First-principles data

When the (0001) surface of Pt4CdGa4Si3 [R3m] (slab: large) is calculated with r²SCAN, the adsorption energy of H by r2SCAN is -0.18 eV, the adsorption energy of CO by r2SCAN is -0.52 eV and the adsorption energy of H less that of CO by r2SCAN is 0.34 eV.
When Ge5O(AsO4)6 [R-3c] is calculated with G0W0@r²SCAN (with r²SCAN's spin-orbit coupling added), the calculated least direct gap by G0W0 with spin-orbit coupling is 6.06 eV and the calculated excess of the least direct gap over the band gap by G0W0 with spin-orbit coupling is 0.00 eV.
When Y17Zr2N21 [P4/mmm] is calculated with r²SCAN, the volume is 14.7 Å³ per atom.
When LiY(CN2)2 [Pbcn] is calculated with r²SCAN+rVV10, the volume is 12.8 Å³ per atom.